Hg5Se2Te3 in R3m
functional: PET-MAD-S 1.6 (machine-learned potential)
bulk modulus B: 41 GPa

rock-salt InSe in Fm-3m
functional: LDA
bulk modulus B: 61 GPa
measured: bulk modulus = 51.2 GPa (rock-salt, high-pressure phase, equation of state extrapolated to zero pressure, powder XRD)

CoMnNiS4 in Imma
functional: MACE-MPA-0 (machine-learned potential)
bulk modulus B: 108 GPa

Zn3NCl3 in Pm-3m
functional: PET-OMat-S (machine-learned potential)
bulk modulus B: 68 GPa

Na2SnWO6 in R-3
functional: PBEsol
bulk modulus B: 142 GPa

MgHgZnTe3 in C2221
functional: SevenNet-l3i5+D3(BJ) (machine-learned potential)
bulk modulus B: 41 GPa

HgZnO2 in P3m1
functional: PBE
bulk modulus B: 95 GPa

cesium titanium(IV) chloride in Fm-3m
functional: MACE-MPA-0 (machine-learned potential)
bulk modulus B: 7 GPa